{"formula": "tetragonal PbTiO3", "sg": "P4mm", "case": "Rh on Ti's site", "xc": "HSE06 hybrid DFT", "remark": "less sure for a partly filled d or f shell; a lower state may be missing; the host's gap is unsure", "(-/2-) level relative to the valence band maximum [eV]": 2.26, "(-/2-) level's depth below the conduction band minimum [eV]": 0.86}
{"formula": "the reaction RhCl(CO)2* → Rh(CO)2* + Cl* on Rh(111) precovered with 5.0 C2H5 per nm²", "case": "1.01 nm² cell", "xc": "rev-vdW-DF2", "remark": "this method missed its lab check on clean surfaces' barriers", "transition-state energy referenced to the vapour-phase reactant [eV]": -2.20, "change in transition-state energy from the clean surface, with both energies relative to the gas [eV]": 1.14}
{"formula": "a-GaZnO (Ga:Zn = 1:1)", "case": "O vacancy holding one H (charge 0; as H on metal; the missing O was bonded to 3 Ga; nearest metals Ga at 1.6 Å, Ga at 2.0 Å, Ga at 2.1 Å, Zn at 3.2 Å and Zn at 3.3 Å)", "xc": "HSE06 on r2SCAN geometries", "remark": "not checked against measurements; a learned potential made the glass; it may ionize in a larger cell; this form is never the stable one in HSE06", "standard deviation of the complete electron paramagnetic resonance line shape from hyperfine coupling to indium, gallium and hydrogen nuclei [mT]": 79.6, "standard deviation of the full EPR spectrum due to In, Ga and H hyperfine splittings excluding the largest-contributing nucleus [mT]": 42.0, "spin-density participation ratio normalised to a cell of about 160 atoms": 0.048}
{"formula": "non-crystalline In–Ga–Zn oxide with [In]:[Ga]:[Zn] = 2:1:3", "case": "random atom, defect-free", "xc": "LAK ΔSCF on r2SCAN geometries", "remark": "not checked against measurements; a learned potential made the glass", "avg. ΔBE(In 3d) (14 sites, vs. mean In BE of the defect-free film) [eV]": -0.05, "In 3d core-level binding energy shift relative to the In average in the defect-free film (minimum over 14 sites) [eV]": -0.71, "In 3d core-level shift (CLS) from the mean In 3d BE of the defect-free film, maximum across 14 sites [eV]": 0.31, "1σ spread of the In 3d core-level binding-energy shift over 14 sites [eV]": 0.29, "ΔE_B(In 3d) relative to the In average in the defect-free film (mean of the 4 sites coordinated to 5 O) [eV]": 0.08, "ΔE_B(In 3d) relative to the In average in the defect-free film (mean of the 9 sites coordinated to 6 O) [eV]": -0.09}